{"formula": "IrRu5", "sg": "R32, rhombohedral", "case": "copper atom occupying an iridium lattice site (CuIr), substitution level 1/4", "xc": "GGA-PBEsol", "density of states N(E) averaged over approximately EF ± 0.4 eV [states/eV per atom]": 0.857}
{"formula": "NiCoGeSi (110)", "sg": "P4mm, tetragonal", "case": "film thickness 6.6 Å", "xc": "optB88-vdW", "density of states N(E) averaged over approximately EF ± 0.2 eV [states/eV per atom]": 0.651}
{"formula": "Ga3AsSbP", "sg": "Cm", "xc": "MACE-MPA-0+D3(BJ) (machine-learned potential)", "compression modulus [GPa]": 70}
{"formula": "Ga2PAs", "sg": "P3m1", "case": "(11-20) surface, 3.9 Å film", "xc": "SevenNet-l3i5 (machine-learned potential)", "surface energy [J m-2]": 0.47}
{"formula": "CuAl (10-10)", "sg": "R-3m, rhombohedral", "case": "film thickness 4.0 Å", "xc": "GGA-PBE", "density of states N(E) averaged over approximately EF ± 0.2 eV [states/eV per atom]": 0.475}
{"formula": "Al2Ga2InAs5", "sg": "R3m, rhombohedral", "case": "tin atom occupying an arsenic lattice site (SnAs) (next to 4 Al), substitution level 1/20", "xc": "PBE+rVV10L", "remark": "doubtful", "total spin magnetic moment of the cell [Bohr magnetons]": 0.485, "maximum local spin moment [Bohr magnetons]": 0.143}
{"formula": "ordered Ga0.2Al0.8As (010)", "sg": "Cm, monoclinic", "case": "film thickness 4.0 Å", "xc": "GGA-PBEsol", "ionisation energy [eV]": 5.58}
{"formula": "TaZrC2", "sg": "P4/mmm, tetragonal", "case": "neutral tantalum-on-zirconium antisite (TaZr), periodic cell with 32 atoms", "xc": "LDA", "density of states N(E) averaged over approximately EF ± 0.4 eV [states/eV per atom]": 0.274}